First-principles data

1. LiLu4ScS8 (F-43m): LAK effective mass of electrons 0.65 mₑ
2. ordered TaSi0.5Ge0.5 (Pmmm), constrained to the Hf2SiGe lattice: PW91 (remark: doubtful) mean Fermi velocity ⟨v_F⟩ 6.269 10⁵ m/s